Calculated properties

According to binary-encounter-Bethe (BEB) theory on G0W0 levels//ωB97X-D3(BJ), gaseous InCl3(CO) (name: carbonyltrichloroindium) (remark: not checked against measurements) has a total electron-impact ionization cross section at 12 eV of 0.0873 Å², a total electron-impact ionization cross section at 15 eV of 2.23 Å², a total electron-impact ionization cross section at 20 eV of 5.92 Å², a total electron-impact ionization cross section at 30 eV of 11.1 Å², a total electron-impact ionization cross section at 50 eV of 15.5 Å² and a total electron-impact ionization cross section at 70 eV of 16.5 Å². According to binary-encounter-Bethe (BEB) theory on G0W0 levels//ωB97X-D3(BJ), gaseous Ti(NCO)(OMe)3 (name: (isocyanato)trimethoxotitanium) (remark: not checked against measurements) has a total electron-impact ionization cross section at 12 eV of 0.570 Å², a total electron-impact ionization cross section at 15 eV of 2.37 Å², a total electron-impact ionization cross section at 20 eV of 6.93 Å², a total electron-impact ionization cross section at 30 eV of 14.0 Å², a total electron-impact ionization cross section at 50 eV of 20.5 Å² and a total electron-impact ionization cross section at 70 eV of 22.4 Å².